Mn3Sb2S6 in Cmc21, #36 was studied in PBEsol+U, on the structure from r²SCAN+rVV10, of the electrons alone, at long wavelengths, where its refraction index equals 3.436 and its n_max − n_min equals 0.303.
Within HSE06, on the structure from r²SCAN, of the electrons alone, at long wavelengths, CaMgMn2O4 in Pmn21, #31 is found to have a refraction index of 1.846 and a n_max − n_min of 0.035.